{"compound": "Mn2Ru3Zn", "space_group": "P-3m1", "method": "PBEsol", "energy of formation [eV per atom]": 0.05}
{"compound": "CrNb2AlC3", "space_group": "R3m", "method": "PET-OMat-S (machine-learned potential)", "elastic constant C44 [GPa]": 107.9, "Poisson's ratio (Hill average)": 0.296, "longitudinal speed of sound in a polycrystal [km/s]": 7.635, "transverse speed of sound in a polycrystal [km/s]": 4.106, "elastic Debye temperature [K]": 608.3}
{"compound": "MoMnFeAl", "space_group": "F-43m", "method": "PBEsol", "density of states within about 0.2 eV of the Fermi level [states/eV per atom]": 0.411, "mean Fermi velocity [10⁵ m/s]": 2.054, "shear modulus (Hill average) [GPa]": 127.1, "Young's modulus (Hill average) [GPa]": 326.1, "elastic constant C11 [GPa]": 422.2, "elastic constant C12 [GPa]": 164.3}
{"compound": "AgNCO", "space_group": "P-1", "method": "sX-LDA", "computed band gap [eV]": 3.04}
{"compound": "Cs2RbAsF6", "space_group": "Fm-3m", "system": "-1.2% biaxial strain in the (110) plane", "method": "HSE06", "density [g/cm³]": 4.237, "mean distance to the nearest neighbour [Å]": 2.364, "shortest distance from Rb to its first shell of neighbours [Å]": 2.650, "longest distance from Rb to its first shell of neighbours [Å]": 2.694, "strain normal to the (110) plane [%]": 1.202}
{"compound": "Li4HF3", "space_group": "Pm-3m", "system": "+1.5% [111] uniaxial strain", "method": "PBEsol", "hole mass (harmonic mean over directions) [m_e]": 1.956, "energy relative to the unstrained cell [meV/atom]": 0.734, "uniaxial stress, positive in tension [GPa]": 1.972}
{"compound": "SrRuAs", "space_group": "P4/nmm", "method": "PBEsol+DMFT", "largest lasting moment of a d shell in the paramagnet [μB]": 0.110, "largest instantaneous moment of a d shell [μB]": 1.465, "mass enhancement of the quasiparticles": 1.096}
{"compound": "GaSeCl", "space_group": "Pmmn", "method": "r2SCAN50", "computed smallest direct gap [eV]": 4.028, "median energy of the optical transitions [eV]": 9.085}